Q: What does r2SCAN give for a (100)-oriented orthorhombic Co3Si surface (Cmcm) (9.3 Å thick)?
A: The work function is 4.60 eV.